Calculated properties

Within DFT (r2SCAN), cleavage fracture along a (111) sheet of O_i defects in Ir (Fm-3m, no. 225) (1 O per 4 primitive in-plane unit cells (planar density 3.91 × 10¹⁴ cm⁻²), electrically neutral cell, fracture plane between layers initially 2.22 Å apart) (remark: not checked against measurements) is found to have a rigid ΔW_sep per O atom (doped minus pure crystal) of -2.84 eV, a critical cleavage stress σc for rigid separation of 29.8 GPa and a peak traction change Δσ_max/σ_max,0 relative to the pure crystal of -29.8 %.